According to r²SCAN, Ta2PdRh3Al2 in I4mm has a volume of 14.5 Å³ per atom.
According to PET-OMat-S (machine-learned potential), the indium tantalum selenide InTaSe₄ in P2/c (+2% uniaxial strain along [100]) has a volume of 25.8 Å³ per atom.